## amorphous Si3N4 with NH2 and NH surface densities of 4.3 and 4.3 nm⁻², etch step (*N)3Si(NH2) + HF(g) + HF(g) → (*N)3SiF + HF(g) + NH3(g) (HF replacing NH2, with a second HF as the proton's relay), four-coordinate Si site, Si-N = 1.72/1.75/1.77/1.77 Å in the initial state, 1.72 Å bond dissociates, 1.16 nm² periodic cell
r²SCAN+rVV10 results
remark: its edge-sharing tetrahedra may be unusually reactive; one patch of a glass that a learned potential made; one site of one small amorphous model; the surface is metastable, as it has a lower form
equilibrium length of the product's new Si-F bond: 1.61 Å

## hydrogen-terminated 4H-SiC(0001) with one Si-H bond per top-layer Si atom, etch step (*C)3SiH + HF(g) → (*C)3SiF + H2(g) (HF replacing H), computational cell spanning 0.98 nm² in the surface plane
r²SCAN+rVV10 results
remark: on the hexagonally stacked one of this polytype's two terraces
equilibrium length of the product's new Si-F bond: 1.61 Å

## hydrogen-terminated silicon (110) with one Si-H bond per top-layer atom, etch step (*Si)(*SiH)2SiH + HF(g) → (*Si)(*SiH)SiHF + *SiH2 (HF breaking the Si-Si chain bond), computational cell spanning 1.25 nm² in the surface plane
r²SCAN+rVV10 results
equilibrium length of the product's new Si-F bond: 1.62 Å
equilibrium length of the product's new Si-H bond: 1.48 Å

## F-terminated α-quartz SiO2(0001) (9.7 F/nm²), etch step (*O)2SiF2 + CH3F(g) → (*O)SiF3 + *OCH3 (CH3F breaking the Si-O back bond), computational cell spanning 1.44 nm² in the surface plane
r²SCAN+rVV10 results
equilibrium length of the product's new Si-F bond: 1.57 Å
equilibrium length of the product's new O-C bond: 1.45 Å